Simulation summary

wurtzite CdS in P63mc by PBE0 => theoretical band gap 2.84 eV; vs experiment: band gap = 2.4 eV (295 K)
GdRhGa in #63 by PBEsol+DMFT => largest lasting moment of a d shell in the paramagnet 0.037 μB, largest instantaneous moment of a d shell 1.187 μB, mass enhancement of the quasiparticles 1.026
HfVSnS6 in P3m1, spins ferromagnetic by r2SCAN+D3(BJ) => net magnetic moment 0.11 μB/atom
FeCoGa in #194 by DFT-PBEsol => lattice constant a 4.054 Å, lattice constant c 4.880 Å, density 8.822 g/cm³, mean distance to the nearest neighbour 2.374 Å
Ba4PtPd in C2/m by r2SCAN+rVV10 => formation energy -0.54 eV/atom
Ti3SnO8 in #71 by DFT (r2SCAN) => formation energy -2.93 eV/atom
ZrNb2ReS8 in #156, under +6.75% shear between [1-100] and [11-20] by v2-sregTM => density of states within about 0.4 eV of the Fermi level 0.535 states/eV per atom
Fe4Co2PdNi in P4mm, at 4 GPa by DFT-PBEsol => net magnetic moment 1.90 μB/atom
NbIr in #123, (100) in-plane biaxial strain of -0.8% by DFT (r2SCAN) => density of states within about 0.2 eV of the Fermi level 0.764 states/eV per atom, mean Fermi velocity 6.457 10⁵ m/s, energy relative to the unstrained cell 3.544 meV/atom, mean in-plane stress, positive in tension -4.306 GPa
Ru3CoAl4 in I4/mmm, +0.5% biaxial strain in the (110) plane by DFT-PBEsol => density of states within about 0.2 eV of the Fermi level 0.667 states/eV per atom, energy relative to the unstrained cell 0.658 meV/atom, mean in-plane stress, positive in tension 1.793 GPa
Al5Sb3Se3 in #25, ε_[010] = +1.6%, uniaxial by RS-DDH => theoretical band gap 1.49 eV
CsY2TlTe4 in #187 by DFT (r2SCAN) => formation energy -1.47 eV/atom